Simulation summary

KNaNiF6 [No. 216]
functional: r²SCAN+U
volume: 13 Å³/atom